DFT results

hexagonal CuNiBa2P2 (P-6m2) / DFT (r2SCAN) / abs(C_Q) for Ni 6.73 MHz / position of the highest-frequency peak in the nickel NQR spectrum 3.36 MHz / Cu-site V_zz 10.5 ×10²¹ V/m² / η_Q(Cu) 0.00 / abs(C_Q) for Cu 55.6 MHz / position of the highest-frequency peak in the copper NQR spectrum 27.8 MHz
Ni6RhIr (P-6m2) / DFT (r2SCAN) / volume magnetization μ_0M 0.87 T / degree of spin polarisation at the Fermi energy -80 %
trigonal In6PtCa2 (P-3m1) / DFT (r2SCAN) / interband ε_2 at 0.5 eV 92 / interband ε_2 at 0.75 eV 64 / interband ε_2 at 1 eV 56 / interband ε_2 at 1.25 eV 41 / interband ε_2 at 1.5 eV 26 / interband ε_2 at 2 eV 14
cubic U3SrTl4O12 (Im-3m) / DFT (r2SCAN) / electron DOS effective mass 7.6 m_e / N_c at 300 K 5.3e+20 cm⁻³ / spacing of the two lowest CBs 0.00 eV / effective mass of holes 1.1 m_e / density of states effective mass of holes 2.3 m_e / N_v at 300 K 8.8e+19 cm⁻³